DFT results

ωB97M-V/SMD//B3LYP-D4 predicts that the Si(GeH3)(OH)2-GeH3 cluster model of SiGe at the second transition state of silicon–germanium bond scission by HF2⁻ in aqueous medium (no further explicit waters, etchant at 1 mol/L, associative path; at this point: Si-Ge breaks) has a Si(central)–Ge(leaving) Wiberg index of 0.24, an IAO net charge q(Si) of the central atom of 1.54 e and a partial charge on the leaving germanium from intrinsic atomic orbital analysis of -0.35 e.

ωB97M-V/SMD//B3LYP-D4 gives the second transition state in the aqueous oxidation of the Si-Ge bond of SiH(GeH3)(SiH3)-GeH3 (a cluster model of SiGe) by HO2⁻ (3 further explicit waters, etchant at 1 mol/L, multistep oxidation; at this point: Ge-O forms, Si-Ge breaks and O-O breaks) a Si(central)–Ge(leaving) Wiberg index of 0.59, an IAO net charge q(Si) of the central atom of 0.50 e and a partial charge on the leaving germanium from intrinsic atomic orbital analysis of 0.06 e.